First-principles data

PBEsol gives the (110) surface of B2 MnNi (film thickness 6.2 Å) an electronic density of states near the Fermi level (within about 0.2 eV) of 0.721 states/eV per atom, a spin polarization around the Fermi energy of -22.54 % and a maximum spin magnetic moment on a single atom of 3.648 μB.